compound; space group; system; theory; remark; isotropic ²⁹Si hyperfine coupling a [MHz]; axial ²⁹Si hyperfine coupling b (A∥ = a + 2b) [MHz]
Si; -; complex formed by substitutional In and interstitial Fe (In_Si–Fe_i), charge +1, spin 2, about Cs symmetry, nucleus: Si with 4 Si at 2.34 to 2.35 Å, 4.83 Å from the atom with the most spin; PBEsol on HSE06 geometries; "another electronic state than HSE06's; not a gapped ground state in this method; the isotropic part lacks core polarization"; 1.16; -0.84
4H-SiC; P63mc; complex formed by interstitial C and interstitial C (C_i–C_i), 4H polytype, charge +1, spin 1/2, about Cs symmetry, nucleus: Si with 4 C at 1.86 to 1.89 Å, 2.8 Å from the atom with the most spin; HSE; the isotropic part lacks core polarization; -34.4; -4.66
sinoite (Si2N2O); -; O on the N site (O_N), charge -2, spin 1/2, about C1 symmetry, nucleus: Si with 2 O at 1.71 to 1.75 Å and 2 N at 1.75 to 1.81 Å, 2.83 Å from the atom with the most spin; r²SCAN on HSE06 geometries; "this charge is never the stable one; the isotropic part lacks core polarization"; -338; -20.3
β-Si3N4; -; complex formed by a Ti dopant on a Si site and the N vacancy (Ti_Si–V_N), charge 0, spin 1/2, on the N site with 3 Si at a mean 1.73 Å, about Cs symmetry, nucleus: Si with 3 N at 1.73 to 1.77 Å, 2.66 Å from the atom with the most spin; PBEsol on HSE06 geometries; the isotropic part lacks core polarization; -164; -13.4
low quartz (SiO2); -; complex formed by an As dopant on a Si site and interstitial O (As_Si–O_i), charge 0, spin 1/2, about C1 symmetry, nucleus: Si with 4 O at 1.60 to 1.61 Å, 3.57 Å from the atom with the most spin; HSE; the isotropic part lacks core polarization; 2.16; -0.28